DFT results

* aqueous conversion of [Zr(C2O4)2(H2O)4] (square antiprismatic, singlet, ligand bound by 4 carboxyl O) to [Zr(C2O4)2(H2O)3] (capped octahedral, singlet, ligand bound by 4 carboxyl O), balanced by liquid water; ligand, in any protonation state: oxalate: ωB97M-V/SMD//B3LYP-D4 with no outer waters (remark: not checked against measurements) ΔG⦵ at 25 °C 12.0 kJ mol⁻¹
* aqueous conversion of [Fe(C4H5NO4)(H2O)3]⁺ (octahedral, sextet, ligand bound by 1 amine N and 2 carboxyl O) to [Fe(C4H6NO4)(OH)(H2O)4]⁺ (octahedral, sextet, ligand bound by 1 carboxyl O, protonated at amine N), balanced by liquid water; ligand, in any protonation state: L-aspartate: r²SCAN-D4/SMD//B3LYP-D4 with no outer waters (remark: not checked against measurements) ΔG⦵ at 25 °C 5.4 kJ mol⁻¹
* the aqueous conversion of [Ni(C7H5N2)(H2O)5]⁺ (octahedral, triplet, ligand bound by 1 ring N) to [Ni(C7H6N2)(OH)(H2O)4]⁺ (octahedral, triplet, ligand bound by 1 ring N, protonated at ring N), balanced by liquid water; ligand, in any protonation state: benzimidazole: PBE0-D3(BJ)/SMD//B3LYP-D4 with no outer waters (remark: not checked against measurements) ΔG⦵ at 25 °C 9.3 kJ mol⁻¹
* aqueous conversion of [B(C2H3O2)(OH)2] (trigonal planar, singlet, ligand bound by 1 carboxyl O) to [B(C2H3O2)(OH)2(H2O)] (tetrahedral, singlet, ligand bound by 1 carboxyl O), balanced by liquid water; ligand, in any protonation state: acetate: ωB97M-V/SMD//B3LYP-D4 with no outer waters (remark: not checked against measurements) ΔG⦵ at 25 °C 27.8 kJ mol⁻¹
* aqueous conversion of [TaCl2(OH)4]⁻ (octahedral, singlet) to [TaOCl2(OH)2(H2O)]⁻ (octahedral, singlet), stoichiometry completed with H₂O(l): PBE0-D3(BJ)/SMD//B3LYP-D4 with no outer waters (remark: not checked against measurements) ΔG⦵ at 25 °C 5.9 kJ mol⁻¹
* aqueous conversion of [BiCl(OH)(H2O)4]⁺ (pentagonal pyramidal, singlet) to [BiCl(OH)(H2O)3]⁺ (square pyramidal, singlet), stoichiometry completed with H₂O(l): r²SCAN-D4/SMD//B3LYP-D4 with no outer waters (remark: not checked against measurements) ΔG⦵ at 25 °C -6.5 kJ mol⁻¹
* aqueous conversion of [FeF3(OH)(H2O)2]⁻ (distorted octahedral, sextet) to [FeF3(OH)]⁻ (tetrahedral, sextet), stoichiometry completed with H₂O(l): ωB97M-V/SMD//B3LYP-D4 with no outer waters (remark: not checked against measurements) ΔG⦵ at 25 °C -17.3 kJ mol⁻¹
* aqueous conversion of [Cu(C2O4)(OH)(H2O)2]⁻ (square pyramidal, doublet, ligand bound by 2 carboxyl O) to [Cu(C2O4)(OH)(H2O)]⁻ (square planar, doublet, ligand bound by 2 carboxyl O), balanced by liquid water; ligand, in any protonation state: oxalate: LC-ωPBE-D3(BJ)/SMD//B3LYP-D4 with no outer waters (remark: not checked against measurements) ΔG⦵ at 25 °C -10.8 kJ mol⁻¹
* the aqueous conversion of [ZrCl(OH)3(H2O)2] (distorted octahedral, singlet) to [ZrCl(OH)3(H2O)] (trigonal bipyramidal, singlet), balanced by liquid water: r²SCAN-D4/SMD//B3LYP-D4 with no outer waters (remark: not checked against measurements) ΔG⦵ at 25 °C 26.4 kJ mol⁻¹
* the aqueous conversion of [TaF4(OH)(H2O)] (octahedral, singlet) to [TaF4(OH)(H2O)2] (capped trigonal prismatic, singlet), balanced by liquid water: PBE0-D3(BJ)/SMD//B3LYP-D4 with no outer waters (remark: not checked against measurements) ΔG⦵ at 25 °C 27.8 kJ mol⁻¹
* aqueous conversion of [Ce(C2H6O7P2)(H2O)7]²⁺ (tricapped trigonal prismatic, singlet, ligand bound by 2 phosphoryl O, protonated at alcohol O and phosphoryl O ×2) to [Ce(C2H7O7P2)(OH)(H2O)5]²⁺ (square antiprismatic, singlet, ligand bound by 2 phosphoryl O, protonated at alcohol O and phosphoryl O ×3), balanced by liquid water; ligand, in any protonation state: 1-hydroxyethane-1,1-diphosphonate: ωB97M-V/SMD//B3LYP-D4 with no outer waters (remark: not checked against measurements) ΔG⦵ at 25 °C 7.2 kJ mol⁻¹
* the aqueous conversion of [Hg(NO3)(H2O)5]⁺ (octahedral, singlet, ligand bound by 1 O) to [Hg(NO3)(H2O)3]⁺ (trigonal bipyramidal, singlet, ligand bound by 2 O), balanced by liquid water; ligand, in any protonation state: nitrate: LC-ωPBE-D3(BJ)/SMD//B3LYP-D4 with no outer waters (remark: not checked against measurements) ΔG⦵ at 25 °C -9.0 kJ mol⁻¹
* the aqueous conversion of [Ce(C4H4O6)(H2O)6]²⁺ (square antiprismatic, singlet, ligand bound by 1 alcohol O and 1 carboxyl O, protonated at alcohol O and carboxyl O) to [Ce(C4H4O6)(H2O)6]²⁺ (capped square antiprismatic, singlet, ligand bound by 1 alcohol O, 1 alcohol OH and 1 carboxyl O, protonated at carboxyl O and coordinated alcohol O), ligand, in any protonation state: L-tartrate: ωB97M-V/SMD//B3LYP-D4 with no outer waters (remark: not checked against measurements) ΔG⦵ at 25 °C 6.9 kJ mol⁻¹
* aqueous conversion of [In(C2H7NO)(OH)(H2O)3]²⁺ (distorted octahedral, singlet, ligand bound by 1 alcohol OH and 1 amine N, protonated at coordinated alcohol O) to [In(C2H7NO)(OH)(H2O)4]²⁺ (octahedral, singlet, ligand bound by 1 amine N, protonated at alcohol O), balanced by liquid water; ligand, in any protonation state: ethanolamine: r²SCAN-D4/SMD//B3LYP-D4 with no outer waters (remark: not checked against measurements) ΔG⦵ at 25 °C 9.6 kJ mol⁻¹
* aqueous conversion of [Ti(C7H4O3)(OH)2(H2O)2] (distorted octahedral, singlet, ligand bound by 1 carboxyl O and 1 phenolic O) to [Ti(C7H5O3)(OH)3] (trigonal bipyramidal, singlet, ligand bound by 1 carboxyl O and 1 phenolic O, protonated at carboxyl O), balanced by liquid water; ligand, in any protonation state: salicylate: LC-ωPBE-D3(BJ)/SMD//B3LYP-D4 with no outer waters (remark: not checked against measurements) ΔG⦵ at 25 °C 5.7 kJ mol⁻¹
* the aqueous conversion of [In(C2H3N3)(H2O)5]³⁺ (octahedral, singlet, ligand bound by 1 ring N, protonated at ring N) to [In(C2H3N3)(H2O)6]³⁺ (pentagonal bipyramidal, singlet, ligand bound by 1 ring N, protonated at ring N), balanced by liquid water; ligand, in any protonation state: 1,2,3-triazole: ωB97M-V/SMD//B3LYP-D4 with no outer waters (remark: not checked against measurements) ΔG⦵ at 25 °C 17.2 kJ mol⁻¹
* the aqueous conversion of [Ru(C3H6NO2)(H2O)4]²⁺ (octahedral, doublet, ligand bound by 1 amine N and 1 carboxyl O) to [Ru(C3H7NO2)(OH)(H2O)4]²⁺ (octahedral, doublet, ligand bound by 1 carboxyl O, protonated at amine N), balanced by liquid water; ligand, in any protonation state: L-alaninate: LC-ωPBE-D3(BJ)/SMD//B3LYP-D4 with no outer waters (remark: not checked against measurements) ΔG⦵ at 25 °C 31.3 kJ mol⁻¹
* the aqueous conversion of [BiF(H2O)7]²⁺ (dodecahedral, singlet) to [BiF(H2O)5]²⁺ (pentagonal pyramidal, singlet), balanced by liquid water: r²SCAN-D4/SMD//B3LYP-D4 with no outer waters (remark: not checked against measurements) ΔG⦵ at 25 °C 12.0 kJ mol⁻¹
* aqueous conversion of [Cd(C6H5O7)(H2O)5]⁻ (capped trigonal prismatic, singlet, ligand bound by 1 alcohol OH and 1 carboxyl O, protonated at coordinated alcohol O) to [Cd(C6H5O7)(H2O)3]⁻ (octahedral, singlet, ligand bound by 1 alcohol OH and 2 carboxyl O, protonated at coordinated alcohol O), balanced by liquid water; ligand, in any protonation state: citrate: PBE0-D3(BJ)/SMD//B3LYP-D4 with no outer waters (remark: not checked against measurements) ΔG⦵ at 25 °C -16.0 kJ mol⁻¹
* aqueous conversion of [Sn(C2H4O7P2)(H2O)2]²⁻ (distorted seesaw, singlet, ligand bound by 2 phosphoryl O, protonated at alcohol O) to [Sn(C2H4O7P2)]²⁻ (trigonal pyramidal, singlet, ligand bound by 1 alcohol O and 2 phosphoryl O, protonated at phosphoryl O), balanced by liquid water; ligand, in any protonation state: 1-hydroxyethane-1,1-diphosphonate: ωB97M-V/SMD//B3LYP-D4 with no outer waters (remark: not checked against measurements) ΔG⦵ at 25 °C -15.9 kJ mol⁻¹
* the aqueous conversion of [Zn(C2H2N3)(H2O)5]⁺ (octahedral, singlet, ligand bound by 1 ring N) to [Zn(C2H2N3)(H2O)4]⁺ (trigonal bipyramidal, singlet, ligand bound by 1 ring N), balanced by liquid water; ligand, in any protonation state: 1,2,3-triazole: LC-ωPBE-D3(BJ)/SMD//B3LYP-D4 with no outer waters (remark: not checked against measurements) ΔG⦵ at 25 °C -3.4 kJ mol⁻¹
* aqueous conversion of [Fe(C2H3O3)(H2O)4]²⁺ (octahedral, sextet, ligand bound by 1 alcohol O and 1 carboxyl O, protonated at carboxyl O) to [Fe(C2H3O3)(H2O)5]²⁺ (octahedral, sextet, ligand bound by 1 alcohol O, protonated at carboxyl O), balanced by liquid water; ligand, in any protonation state: glycolate: ωB97M-V/SMD//B3LYP-D4 with no outer waters (remark: not checked against measurements) ΔG⦵ at 25 °C 11.5 kJ mol⁻¹
* aqueous conversion of [Ni(P2O7)(H2O)4]²⁻ (octahedral, triplet, ligand bound by 2 phosphoryl O) to [Ni(P2O7)(H2O)5]²⁻ (octahedral, triplet, ligand bound by 1 phosphoryl O), balanced by liquid water; ligand, in any protonation state: pyrophosphate: r²SCAN-D4/SMD//B3LYP-D4 with no outer waters (remark: not checked against measurements) ΔG⦵ at 25 °C 25.2 kJ mol⁻¹
* aqueous conversion of [CdF2(OH)(H2O)]⁻ (distorted tetrahedral, singlet) to [CdF2(OH)]⁻ (trigonal planar, singlet), stoichiometry completed with H₂O(l): ωB97M-V/SMD//B3LYP-D4 with no outer waters (remark: not checked against measurements) ΔG⦵ at 25 °C 10.1 kJ mol⁻¹
* the aqueous conversion of [Ru(C2H7NO)(H2O)4]³⁺ (octahedral, doublet, ligand bound by 1 alcohol OH and 1 amine N, protonated at coordinated alcohol O) to [Ru(C2H7NO)(H2O)5]³⁺ (octahedral, doublet, ligand bound by 1 amine N, protonated at alcohol O), balanced by liquid water; ligand, in any protonation state: ethanolamine: r²SCAN-D4/SMD//B3LYP-D4 with no outer waters (remark: not checked against measurements) ΔG⦵ at 25 °C 9.9 kJ mol⁻¹
* aqueous conversion of [MoO2(C2H5O2)(OH)(H2O)] (distorted octahedral, singlet, ligand bound by 1 alcohol O and 1 alcohol OH, protonated at coordinated alcohol O) to [MoO2(C2H6O2)(OH)2] (trigonal bipyramidal, singlet, ligand bound by 1 alcohol OH, protonated at alcohol O and coordinated alcohol O), balanced by liquid water; ligand, in any protonation state: ethylene glycol: PBE0-D3(BJ)/SMD//B3LYP-D4 with no outer waters (remark: not checked against measurements) ΔG⦵ at 25 °C 7.8 kJ mol⁻¹
* aqueous conversion of [Y(HO2)2(OH)(H2O)3] (distorted dodecahedral, singlet, ligand bound by 2 O and 2 OH, protonated at coordinated O ×2) to [Y(HO2)2(OH)(H2O)5] (capped square antiprismatic, singlet, ligand bound by 2 O and 1 OH, protonated at O and coordinated O), balanced by liquid water; ligand, in any protonation state: peroxide: ωB97M-V/SMD//B3LYP-D4 with no outer waters (remark: not checked against measurements) ΔG⦵ at 25 °C 24.8 kJ mol⁻¹
* aqueous conversion of [Zn(C7H6N2)(OH)(H2O)2]⁺ (tetrahedral, singlet, ligand bound by 1 ring N, protonated at ring N) to [Zn(C7H5N2)(H2O)5]⁺ (octahedral, singlet, ligand bound by 1 ring N), balanced by liquid water; ligand, in any protonation state: benzimidazole: ωB97M-V/SMD//B3LYP-D4 with no outer waters (remark: not checked against measurements) ΔG⦵ at 25 °C 18.9 kJ mol⁻¹
* aqueous conversion of [MoCl3(OH)2(H2O)]⁻ (octahedral, triplet) to [MoOCl3(H2O)2]⁻ (octahedral, singlet), stoichiometry completed with H₂O(l): r²SCAN-D4/SMD//B3LYP-D4 with no outer waters (remark: not checked against measurements) ΔG⦵ at 25 °C 43.1 kJ mol⁻¹
* aqueous conversion of [Ce(OH)2(H2O)5]⁺ (distorted capped trigonal prismatic, doublet) to [Ce(OH)2(H2O)4]⁺ (octahedral, doublet), stoichiometry completed with H₂O(l): PBE0-D3(BJ)/SMD//B3LYP-D4 with no outer waters (remark: not checked against measurements) ΔG⦵ at 25 °C -7.2 kJ mol⁻¹
* aqueous reaction [VOF<sub>3</sub>(OH)(H<sub>2</sub>O)]⁻ (OC-6, S = 0) → [VOF<sub>3</sub>(OH)]⁻ (TBPY-5, S = 0), stoichiometry completed with H₂O(l): ωB97M-V/SMD//B3LYP-D4 with 12 explicit outer waters and a learned potential's vibrations (remark: not checked against measurements; unsure by about 10 kJ/mol) ΔG⦵ at 25 °C 9.0 kJ mol⁻¹
* aqueous conversion of [Co(NO3)(H2O)5]⁺ (octahedral, quartet, ligand bound by 1 O) to [Co(NO3)(H2O)4]⁺ (octahedral, quartet, ligand bound by 2 O), balanced by liquid water; ligand, in any protonation state: nitrate: PBE0-D3(BJ)/SMD//B3LYP-D4 with no outer waters (remark: not checked against measurements) ΔG⦵ at 25 °C 3.6 kJ mol⁻¹